At the PBEsol level, YZnSi [P-62m] shows an electronic DOS in a window of about ±0.2 eV centered on the Fermi energy of 0.632 states/eV per atom.
According to PBE, HfZrN₂ (hafnium zirconium nitride) [P4/nmm] (under biaxial strain of +2% in the (001) plane) has an electronic DOS in a window of about ±0.2 eV centered on the Fermi energy of 0.320 states/eV per atom and an average in-plane stress (tensile positive) of 10.48 GPa.
According to PBEsol, SnGe (tin germanide) [Pmma] (uniaxial [100] strain of +1.6%) has an electronic DOS in a window of about ±0.2 eV centered on the Fermi energy of 0.109 states/eV per atom, an E_strain of 1.448 meV/atom and a uniaxial stress σ (positive in tension) of 1.085 GPa.
According to MS2, fluorite-type PtAl₂ (in the PtGa₂ lattice) has an electronic DOS in a window of about ±0.2 eV centered on the Fermi energy of 0.389 states/eV per atom and a mean Fermi velocity ⟨v_F⟩ of 10.10 10⁵ m/s.
At the LDA level, Co₂Pd₂SiGe [P6̄m2] (remark: not the ground state) shows an electronic DOS in a window of about ±0.2 eV centered on the Fermi energy of 0.750 states/eV per atom, a spin polarisation of the electronic states near the Fermi level of -16.22 % and a maximum atom-resolved spin moment of 0.260 Bohr magnetons.
At the LDA level, Hf2Au [I4/mmm] (+1.5% biaxial strain in the (001) plane) shows an electronic DOS in a window of about ±0.2 eV centered on the Fermi energy of 0.396 states/eV per atom and a mean Fermi velocity ⟨v_F⟩ of 4.579 10⁵ m/s.
According to PW91, the Ru-Co-Ni compound Ru₃Co₂Ni [P3̄m1] (in the Fe₃Co₂Ni lattice) has an electronic DOS in a window of about ±0.2 eV centered on the Fermi energy of 1.237 states/eV per atom, a spin polarisation of the electronic states near the Fermi level of -4.75 % and a maximum atom-resolved spin moment of 0.899 Bohr magnetons.
According to PBEsol, Li₄Cd₂CS₂ [P4/mmm] (external pressure of 1.5 GPa) (remark: doubtful) has an electronic DOS in a window of about ±0.2 eV centered on the Fermi energy of 0.218 states/eV per atom.